Simulation summary

RPA, on RPBE's structures predicts that the (110) surface of Cu3InBi2 (space group Cmcm) (sites: 1) (remark: relaxed again to a volume 9% larger than its try's) has an E_ads(S) from the RPA of -0.71 eV.
r2SCAN+D4 gives Ac3N2 (space group R-3m) a modulus of rigidity of 13 GPa and a modulus of elasticity of 36 GPa.
r2SCAN, against HSE06's band edges gives Sb_Te in Si19Te8 (space group R3c, rhombohedral) a donor CTL below the CB minimum of 1.03 eV, an energy separation between the deepest defect level and the nearest band edge of 0.38 eV and an E_A − E_V of the dopant of 0.38 eV.
B3LYP predicts that Cd11Ti(CN2)12 (space group C2/m) has an E_form of 0.0 eV/atom.
DFT (r2SCAN) gives HfIr2 (space group Cmmm, orthorhombic) a V/N of 16 Å³ per atom.
DFT (r2SCAN) predicts that Dy3U2Ru4 (space group C2/m, monoclinic) has a modulus of rigidity of 46 GPa and a modulus of elasticity of 121 GPa.
DFT (r2SCAN) gives the (114) face of Y2Zn3 (space group Immm, orthorhombic) a surface formation energy of 1.2 J/m2.
rev-vdW-DF2 gives vulcanite copper(II) telluride (space group Pmmn, orthorhombic) an average surface energy γ_avg of the Wulff particle of 0.33 J/m2, a surface area fraction of the dominant form on the equilibrium crystal shape of 49 %, a Wulff shape flatness of 2.19, a particle elongation (Gibbs–Wulff construction) of 1.67, a sphericity of the Wulff shape of 0.77 and an E_form (5 nm NP) of 0.030 eV/atom.